compound; space group; system; functional; remark; result
orthorhombic Hf4Ti2Si3Ge; Amm2, no. 38; -; PET-OMat-S (machine-learned potential); -; "shear modulus (Hill average) 84.36 GPa; Young's modulus (Hill average) 211.5 GPa; highest zone-centre vibration of the computed cell 416.9 cm⁻¹; energy of mixing from Hf2TiSi2 and Hf2TiGe2 in the P4/mbm structure 1.181 meV/atom; Poisson's ratio (Hill average) 0.254; longitudinal speed of sound in a polycrystal 5.273 km/s"
tetragonal CuAl3P2Se2; P-4m2, no. 115; S on the P site (S_P), 1 out of 8; DFT (r2SCAN); doubtful; "net spin moment of the cell 0.324 μB; largest spin moment on one atom 0.011 μB"